DFT results

At the PET-MAD-S 1.6 (machine-learned potential) level, Y4PTe3 (space group Pm-3m) shows a bulk modulus of 66 GPa.